First-principles data

CrSnSbO6 (P4_2nm); r2SCAN meta-GGA; density: 6.39 g/cm³; energy above competing phases: -3 meV/atom; cohesive energy: 4.86 eV/atom
Zr3Ru4Bi (P4/mmm); r2SCAN+rVV10; density: 10.60 g/cm³; energy above competing phases: 78 meV/atom; cohesive energy: 6.37 eV/atom; states at Fermi level: 0.42 per eV per atom
ThMg35B72 (P6/mmm); DFT-LDA; density: 3.06 g/cm³; energy above competing phases: 24 meV/atom; states at Fermi level: 0.23 per eV per atom
Pd3PtInAl (Pmn2_1); r2SCAN+rVV10; density: 11.81 g/cm³; energy above competing phases: 45 meV/atom; cohesive energy: 5.00 eV/atom; states at Fermi level: 0.40 per eV per atom
KAgV2O6 (C2/c); r2SCAN meta-GGA; density: 3.81 g/cm³; energy above competing phases: -9 meV/atom; cohesive energy: 5.21 eV/atom
m-MgB12C2; r2SCAN meta-GGA; density: 2.67 g/cm³; energy above competing phases: -38 meV/atom; cohesive energy: 6.28 eV/atom
Pt3AuHgIn (C2/m); r2SCAN meta-GGA; density: 17.68 g/cm³; energy above competing phases: 82 meV/atom; cohesive energy: 4.12 eV/atom; states at Fermi level: 0.45 per eV per atom
Ni3Pt (P2/m); r2SCAN meta-GGA; density: 12.90 g/cm³; energy above competing phases: 46 meV/atom; cohesive energy: 4.93 eV/atom; states at Fermi level: 1.02 per eV per atom